First-principles data

α-cristobalite SiO2(101) with 4.9 single silanols per nm², gain peak (mostly the antisymmetric C-H stretch of CH3 bonded to Si) in the infrared difference spectrum (after less before, reacting groups only, field normal to the surface, 20 cm-1 line width) of the step Hf-O-H* + SiMe3(NMe2) → Hf-O-SiMe3* + HNMe2 (earlier: HfCl4 binds at O-H and loses Cl as HCl, then H2O replaces the grafted group's Cl with OH, releasing HCl (three times)), 1.6 nm² cell by r2SCAN+rVV10 (remark: such values missed their lab check in r2SCAN+rVV10; the product may have lower forms) => harm. freq. 3093 1/cm